DFT results

* amorphous Ga-Zn mixed oxide with a molar Ga-to-Zn ratio of 5:1, Ga atom (bonded to 4 O; 3.75 Å from the defect) at an O vacancy holding two H (charge 0; as two H on metals; the missing O was bonded to 3 Ga; nearest metals Ga at 1.8 Å, Ga at 2.1 Å, Ga at 2.2 Å, Ga at 3.1 Å and Zn at 3.4 Å): HSE06 on r2SCAN geometries (remark: such values missed their lab check; a learned potential made the glass) ⁷¹Ga quadrupolar coupling constant C_Q -17.0 MHz